Computed values

Q: What does PBE+U give for SrCr3O6 (C2/m)?
A: The maximum local spin moment is 2.900 μB.